Computed values

| crystal | symmetry | case | functional | remark | result |
|---|---|---|---|---|---|
| diamond (C) | - | substitutional Cl atom, total magnetic moment 1 μB for q = +2 and 2 μB for q = +1 | hybrid DFT (HSE06) | the spin is unsure; the carrier changes its orbital on the way; such barriers missed their lab check, and real ones can be far lower | E_b (Marcus), hole capture, q = +1 0.15 eV |
| rutile (TiO2) | - | Fe atom occupying a Ti lattice site, total magnetic moment 4 μB for q = 0 and 5 μB for q = -1 | DFT (r2SCAN) | the carrier changes its orbital on the way; depends on the cell's size; such barriers missed their lab check, and real ones can be far lower | non-radiative electron-capture barrier by Marcus theory, starting from charge state 0 0.09 eV |
| wurtzite AlN | P63mc | Ca on Al's site next to a vacancy of Al, net spin 1 μB at charge -1 and 2 μB at charge -2, in a metastable form at charge -2 | hybrid DFT (HSE06) | a lower electronic state was found; the pair isn't bound at some charges; such barriers missed their lab check, and real ones can be far lower | non-radiative electron-capture barrier by Marcus theory, starting from charge state -1 0.01 eV; E_b (Marcus), hole capture, q = -2 1.78 eV |
| diamond cubic Si | Fd-3m | Bi on Si's site next to Te on Si's site, net spin 0 μB at charge +1 and 1 μB at charge 0 | DFT (r2SCAN) | it has rearranged away from the named sites; depends on the cell's size; such barriers missed their lab check, and real ones can be far lower | non-radiative electron-capture barrier by Marcus theory, starting from charge state +1 0.01 eV |
| cubic Y2O3 | No. 206 | Sn atom occupying an Y lattice site, Y site with O coordination number 6 and average bond distance 2.28 Å, supercell moment 0 μB for charge +1, 1 μB for charge 0 | DD-r²SCAN | one charge is never the lowest (negative U); the host also self-traps holes; from an extrapolated curve; such barriers missed their lab check, and real ones can be far lower | E_b (Marcus), hole capture, q = 0 2.42 eV |
| bixbyite In2O3 | No. 206 | defect pair of a F atom occupying an O lattice site and an In-site vacancy, In site with O coordination number 6 and average bond distance 2.19 Å, supercell moment 1 μB for charge -1, 0 μB for charge -2 | hybrid DFT (HSE06) | one charge is never the lowest (negative U); the host also self-traps holes; such barriers missed their lab check, and real ones can be far lower | E_b (Marcus), hole capture, q = -2 0.07 eV |
| 4H-SiC | No. 186 | defect pair of a N atom occupying a C lattice site and an O atom occupying a C lattice site, h and k C sites, moment 1 μB for q = 0 and 0 μB for q = -1, metastable structure for q = 0 | DFT (r2SCAN) | one charge is never the lowest (negative U); it has rearranged away from the named sites; one vibration describes it poorly; from an extrapolated curve; such barriers missed their lab check, and real ones can be far lower | non-radiative electron-capture barrier by Marcus theory, starting from charge state 0 0.11 eV; E_b (Marcus), hole capture, q = -1 0.65 eV |
| InGaZnO4 | No. 10 | defect pair of a Zn-on-Ga antisite defect and a Ga-site vacancy, ordered cation arrangement, net magnetization 3 μB (q = +1), 2 μB (q = 0), local-minimum rather than ground-state structure for q = +1 | DFT (r2SCAN) | the same atoms are lower as another defect; one charge would lose its carrier to a band; one vibration describes it poorly; from an extrapolated curve; such barriers missed their lab check, and real ones can be far lower | non-radiative electron-capture barrier by Marcus theory, starting from charge state +1 1.40 eV; E_b,p (classical, CC diagram, q = 0 before capture) 0.11 eV; E_b (Marcus), hole capture, q = 0 0.10 eV |
| h-BN | No. 194 | N-on-B antisite defect, total magnetic moment 1 μB for q = +1 and 0 μB for q = 0 | DFT (r2SCAN) | such barriers missed their lab check, and real ones can be far lower | E_b (Marcus), hole capture, q = 0 0.07 eV |
| β-Si3N4 | No. 176 | defect pair of a Ge atom occupying a Si lattice site and H at an interstitial site, total magnetic moment 0 μB for q = +1 and 1 μB for q = 0 | HISS | it has rearranged away from the named sites; one charge is never the lowest (negative U); one vibration describes it poorly; from an extrapolated curve; such barriers missed their lab check, and real ones can be far lower | non-radiative electron-capture barrier by Marcus theory, starting from charge state +1 0.07 eV; E_b (Marcus), hole capture, q = 0 0.09 eV |
| m-ZrO2 | - | As atom occupying an O lattice site, O site with Zr coordination number 3 and average bond distance 2.09 Å, supercell moment 0 μB for charge +7, 1 μB for charge +6 | HISS | it has rearranged away from the named sites; one charge is never the lowest (negative U); an unsure charge correction; the carrier changes its orbital on the way; one vibration describes it poorly; such barriers missed their lab check, and real ones can be far lower | non-radiative electron-capture barrier by Marcus theory, starting from charge state +7 0.05 eV |
| tetragonal rutile SnO2 | - | Ag atom occupying a Sn lattice site, total magnetic moment 2 μB for q = -1 and 1 μB for q = -2 | DFT (r2SCAN) | one charge would lose its carrier to a band; from an extrapolated curve; such barriers missed their lab check, and real ones can be far lower | non-radiative electron-capture barrier by Marcus theory, starting from charge state -1 0.48 eV; E_b (Marcus), hole capture, q = -2 0.69 eV |